Q: What does r2SCAN+rVV10 give for Co1 Ni3 Si4 Ti4 (Pm) (uniaxial [010] strain of -4.5%)?
A: The density of electronic states g(E) within roughly 0.4 eV on either side of the Fermi level is 0.562 states/eV per atom.

Task: estimate the DFT-LDA result for L12 PtNi3 (Pm-3m) (-1% (111) biaxial strain).
Answer: cell volume per atom 11 Å^3/atom